Computed values

Task: estimate the PBEsol+DMFT result for a substitutional Pt impurity at the Co site (12-fold site) in cubic Co₂₁B₆Sn₂ in #225 (site fraction 1/21).
Answer: largest lasting moment of a d shell in the paramagnet 0.492 μB and largest instantaneous moment of a d shell 1.513 μB

Task: estimate the EAM (force field) result for Co4Ni5Pt in Amm2.
Answer: bulk modulus 187 GPa

Task: estimate the DFT (LDA) result for the (100) surface plane of tetragonal Cs₂PtF₄Cl₂ in #139 (3.5 Å thick).
Answer: electron affinity 4.27 eV

Task: estimate the DFT-PBEsol result for the (100) surface of Y3Fe2B2N3 in I4/mmm (3.4 Å film).
Answer: work function 3.02 eV

Task: estimate the DFT-PBEsol result for tetragonal PtPd₆Ag in #123.
Answer: volume 14.8 Å³ per atom

Q: What does DFT-PBEsol give for tetragonal Sc₇RuN₈ in #123 (distant dopant pair)?
A: The density of states within about 0.4 eV of the Fermi level is 0.247 states/eV per atom, the spin polarisation near the Fermi level is -15.54 %, the net spin moment of the cell is 1.544 μB, the largest spin moment on one atom is 0.503 μB and the interaction energy of the pair (negative for attraction) is 0.556 eV.

Q: What does r2SCAN+D3(BJ) give for a free-standing 2D crystal of monoclinic LuSbI₆ in #5 (1L)?
A: The ionization potential is 6.43 eV.

Q: What does DFT-HSE06 give for RuPt2 in I4/mmm?
A: The calculated band gap is 0.00 eV.